Calculated properties

With transition-state theory on r2SCAN+rVV10, we obtain for the etch step (*CH2)2(*O)SiF + H(g) → (*CH2)(*O)SiHF + *CH2• (H• breaking the Si-C back bond, from the Si side; CH2 in place of two of the site's O neighbours) on α-cristobalite SiO2(101) with a single-silanol density of 4.9 × 10^14 cm⁻² (1.63 nm² surface cell) (remark: this method missed its lab check on barriers; semilocal DFT tends to lower or remove radicals' barriers) a common logarithm of the reaction frequency per free site in s⁻¹ at 25 °C, gas supplied at 1 Torr of -6.4, a common logarithm of the reaction frequency per free site in s⁻¹ at 250 °C, gas supplied at 1 Torr of -1.7 and a common logarithm of the reaction frequency per free site in s⁻¹ at 600 °C, gas supplied at 1 Torr of 0.7.
Calculations on the etch step H2O2(g) → OH (on its neighbour Si) + OH (on the site's own Si), with the surface's Si-Si (the named bond) parted, which frees SiF3(OH) (the first reaction of H2O2 near the Si-Si back bond of (*Si)SiF3; once the site has reacted with 2 HF) on Si(111) with one H on each top Si atom (1.15 nm² surface cell) with transition-state theory on r2SCAN+rVV10 (remark: this method missed its lab check on barriers; another bond may react more easily) yield a common logarithm of the reaction frequency per free site in s⁻¹ at 25 °C, gas supplied at 1 Torr of -5.1, a common logarithm of the reaction frequency per free site in s⁻¹ at 250 °C, gas supplied at 1 Torr of -2.1, a common logarithm of the reaction frequency per free site in s⁻¹ at 600 °C, gas supplied at 1 Torr of -0.3, a log10 k (k in s⁻¹) at 25 °C, starting from the adsorbed state of 0.8, a log10 k (k in s⁻¹) at 250 °C, starting from the adsorbed state of 5.6 and a log10 k (k in s⁻¹) at 600 °C, starting from the adsorbed state of 8.1.